{"compound": "ordered PdSn0.75Si0.25", "space_group": "Pm, #6", "method": "r2SCAN", "mean Bader charge (Pd) [e]": -0.58, "mean Bader charge (Sn) [e]": 0.59, "mean Bader charge (Si) [e]": 0.58}
{"compound": "In8Ga", "space_group": "I4/mmm", "method": "r2SCAN", "mean Bader charge (In) [e]": 0.02, "mean Bader charge (Ga) [e]": -0.14}
{"compound": "Sc1 Zr2", "space_group": "P6/mmm, #191", "method": "r2SCAN", "mean Bader charge (Sc) [e]": 1.32, "mean Bader charge (Zr) [e]": -0.66}
{"compound": "La2 P4 Si1", "space_group": "P21/m, #11", "method": "r2SCAN", "mean Bader charge (La) [e]": 1.73, "mean Bader charge (Si) [e]": 1.85, "mean Bader charge (P) [e]": -1.33}
{"compound": "B2 Co5 Sc2 Zn1", "space_group": "P4/mbm, #127", "method": "r2SCAN", "mean Bader charge (Sc) [e]": 1.54, "mean Bader charge (Co) [e]": -0.37, "mean Bader charge (Zn) [e]": -0.08, "mean Bader charge (B) [e]": -0.57}
{"compound": "F4 Ra1 Sr1", "space_group": "I41/amd, #141", "method": "r2SCAN", "mean Bader charge (Ra) [e]": 1.74, "mean Bader charge (Sr) [e]": 1.73, "mean Bader charge (F) [e]": -0.87}
{"compound": "At2 Pb1", "space_group": "R-3m, #166", "method": "r²SCAN+rVV10", "mean Bader charge (Pb) [e]": 0.86, "mean Bader charge (At) [e]": -0.43}
{"compound": "Chevrel phase YbMo6Se8", "method": "r2SCAN", "mean Bader charge (Yb) [e]": 1.67, "mean Bader charge (Mo) [e]": 0.83, "mean Bader charge (Se) [e]": -0.83}
{"compound": "Mn1 Te3 Tl1 Zr1", "space_group": "Cmcm, #63", "method": "r²SCAN+rVV10", "mean Bader charge (Tl) [e]": 0.51, "mean Bader charge (Mn) [e]": 0.79, "mean Bader charge (Zr) [e]": 1.65, "mean Bader charge (Te) [e]": -0.98}
{"compound": "Al3 Li1 N4 Sr1", "space_group": "P-1, #2", "method": "r2SCAN", "mean Bader charge (Li) [e]": 0.87, "mean Bader charge (Sr) [e]": 1.49, "mean Bader charge (Al) [e]": 2.47, "mean Bader charge (N) [e]": -2.44}
{"compound": "Fe3 Ni2 Rh3", "space_group": "Immm, #71", "method": "r2SCAN", "mean Bader charge (Fe) [e]": 0.66, "mean Bader charge (Ni) [e]": -0.08, "mean Bader charge (Rh) [e]": -0.61}
{"compound": "CaZn4", "space_group": "I4/mmm", "method": "r2SCAN", "mean Bader charge (Ca) [e]": 1.32, "mean Bader charge (Zn) [e]": -0.33}